DFT results

- F at the Σ5 (310)[001] symmetric tilt grain boundary in fcc Au, substituting on the most open Au site, one solute atom per 0.54 nm²: r²SCAN (remark: this method missed its lab check) solute segregation energy, referenced to a substitutional site in bulk Au (negative values favour segregation) -0.13 eV